Calculated properties

According to PBEsol, tetragonal Ba$_{2}$HfO$_{4}$(001) surface (space group I4/mmm, tetragonal) (t$_{film}$ = 6.8 Å) has a theoretical bandgap energy of 2.70 eV.
According to PBE, a neutral Fe vacancy in goethite (HFeO2) (space group Pnma) (32-atom cell) has a cell spin magnetic moment of 3.973 μB and a maximum atom-resolved spin moment of 3.655 μB.
At the GFN1-xTB (tight binding) level, rhombohedral AlGa$_{3}$P$_{2}$As$_{2}$ (space group R3m, rhombohedral) shows a cell volume per atom of 22.7 Å³/atom.
At the PBE+D3(BJ) level, trigonal IrPtO$_{4}$ (space group P-3m1, trigonal) shows a lattice parameter along the a axis of 3.144 angstrom and a lattice parameter c of 8.365 angstrom.
According to PBE, a substitutional Sn impurity at the In site in InGaAl2N4 (space group P-42m, no. 111) (substitution level 1/4) (remark: doubtful) has a cell spin magnetic moment of 0.000 μB and a maximum atom-resolved spin moment of 0.000 μB.
At the r2SCAN+rVV10 level, theta-tantalum mononitride (space group P-6m2, hexagonal) shows a theoretical bandgap energy of 0.00 eV. In experiments on TaN (ε, hexagonal B35), the band gap is 0 eV (a metal, no gap).
According to HSE06@PBE, orthorhombic PbSiO$_{4}$(100) surface (space group Pmn2$_{1}$, orthorhombic) (t$_{film}$ = 6.0 Å) has an ionisation energy of 8.82 eV.
At the PET-OMAD-S (machine-learned potential) level, monoclinic Mo$_{6}$C$_{5}$(110) surface (space group C2/m, monoclinic) (t$_{film}$ = 8.8 Å) shows a surface energy per unit area of 2.15 J/m^2.
According to PBE, trigonal InTiAs$_{2}$(11-20) surface (space group P3m1, trigonal) (t$_{film}$ = 6.3 Å) has an EA of 4.77 eV.
At the PBEsol level, the (110) surface of HfZrN2 (space group P4/mmm) (6.8 Å film) shows a workfunction of 2.26 eV.
According to PBEsol+D3(BJ), tetragonal SrCaPCl(110) surface (space group P4/mmm, tetragonal) (t$_{film}$ = 9.1 Å) has a theoretical smallest valence-to-conduction band gap at the same k-point of 0.827 eV.
At the PBEsol level, the (11-20) surface of 2H-CuInO2 (space group P63/mmc) (5.0 Å film) shows an EA of 4.28 eV.